DFT results

1. a C dangling bond (backed by three Si) with B in place of the C near the interface of SiO2 on the polar faces of 4H-SiC, 0.9 Å into the 4H-SiC from interface 2, the C face, (000-1), of 4H-SiC against SiO2: r²SCAN (remark: one site in one model; not checked against measurements) passivation reaction energy (negative if exothermic) exchanging atoms with α-rhombohedral B and graphite (Fermi level at mid-gap of 4H-SiC) 0.99 eV